orthorhombic Sr₂PO₃N (space group Pnma), point defect Er(Sr), crystallographic site 4c, frac. coords. [0.01, 0.25, 0.2]
functional: r2SCAN with HSE06 band edges
remark: further charges may be stable
number of unpaired non-4f electrons (q = +1): 0.00
number of unpaired non-4f electrons (q = 0): 1

Sr4AlNbO8 (space group P21/c), Pr on Sr's site, site 4e at 0.21 0.22 0.55
functional: r2SCAN with HSE06 band edges
remark: further charges may be stable
number of unpaired non-4f electrons (q = +1): 0.00
number of unpaired non-4f electrons (q = 0): 1

matlockite-type NdOCl, point defect v(Nd)
functional: r2SCAN with HSE06 band edges
number of unpaired non-4f electrons (q = +3): 0.00
number of unpaired non-4f electrons (q = +2): 1
number of unpaired non-4f electrons (q = +1): 0.00
number of unpaired non-4f electrons (q = -2): 1
number of unpaired non-4f electrons (q = -3): 0.00

tetragonal PtSm₂BaO₅ (space group P4/mbm), point defect Zr(Sm)
functional: r2SCAN with HSE06 band edges
number of unpaired non-4f electrons (q = +1): 0.00
number of unpaired non-4f electrons (q = 0): 1
number of unpaired non-4f electrons (q = -3): 0.00

KTaP₂O₆(P₂O₇) (space group P2₁2₁2₁), thulium-for-potassium substitution
functional: r2SCAN with HSE06 band edges
remark: further charges may be stable
number of unpaired non-4f electrons (q = +2): 0.00
number of unpaired non-4f electrons (q = +1): 1

Pr2O2Te (space group I4/mmm), Mg on Pr's site
functional: r2SCAN with HSE06 band edges
remark: further charges may be stable
number of unpaired non-4f electrons (q = 0): 1
number of unpaired non-4f electrons (q = -1): 0.00

orthorhombic ZnTmCsTe₃ (space group Cmcm), point defect Cs(Tm)
functional: r2SCAN+rVV10 with HSE06 band edges
remark: further charges may be stable
number of unpaired non-4f electrons (q = -1): 1
number of unpaired non-4f electrons (q = -2): 0.00

monoclinic ScTbRb₂Te₄ (space group P2/m), point defect Zr(Tb)
functional: r2SCAN+rVV10 with HSE06 band edges
number of unpaired non-4f electrons (q = +1): 0.00
number of unpaired non-4f electrons (q = 0): 1
number of unpaired non-4f electrons (q = -1): 2

monoclinic Tb₃ONSe₂ (space group C2/m), vanadium-on-terbium substitution, 4i position, fractional coordinates 0.39, 0, 0.06
functional: r2SCAN with HSE06 band edges
remark: further charges may be stable
number of unpaired non-4f electrons (q = +2): 0.00
number of unpaired non-4f electrons (q = +1): 1
number of unpaired non-4f electrons (q = 0): 2

PbFCl-type NdSF, point defect Mg(Nd)
functional: r2SCAN with HSE06 band edges
remark: further charges may be stable
number of unpaired non-4f electrons (q = 0): 1
number of unpaired non-4f electrons (q = -1): 0.00

orthorhombic PdCa₂O₄ (space group Pbam), point defect Nd(Ca)
functional: r2SCAN with HSE06 band edges
remark: further charges may be stable
number of unpaired non-4f electrons (q = +1): 0.00
number of unpaired non-4f electrons (q = 0): 1

trigonal Mg₂CaAs₂ (space group P3̄m1), point defect Pr(Ca)
functional: r2SCAN with HSE06 band edges
number of unpaired non-4f electrons (q = +1): 0.00
number of unpaired non-4f electrons (q = 0): 1